Computed values

Within HSE06 (relaxed in HSE06), V_O–H complex with a single H in a-InGaZnO4 (quenched at 270 K/ps) (mean over sites) (remark: a learned potential made the glass; not checked against measurements; in r2SCAN it would probably ionise first at some sites) is found to have a min. single-hop energy barrier for hydroxyl formation from H bound to metal, charge state +1 of 1.34 eV and a smallest activation energy for an elementary H jump between metal cations, charge state +1 of 1.46 eV.